Computed values

Within EAM (force field), Ni₂Au in I4/mmm is found to have a shear modulus (Hill average) of 26.64 GPa, a Young's modulus (Hill average) of 74.87 GPa, an elastic constant C11 of 161.2 GPa, an elastic constant C12 of 103.1 GPa, an elastic constant C13 of 131.2 GPa and an elastic constant C33 of 134.4 GPa.
Within PET-OMAD-S (machine-learned potential), Ni₅PdSn₂ in I4/mmm is found to have a shear modulus (Hill average) of 79.02 GPa, a Young's modulus (Hill average) of 206.7 GPa, a highest zone-centre vibration of the computed cell of 273.3 cm⁻¹, an energy of mixing from Pd3Sn and Ni3Sn in the Pm-3m structure of 33.76 meV/atom, a Poisson's ratio (Hill average) of 0.308 and a longitudinal speed of sound in a polycrystal of 5.295 km/s.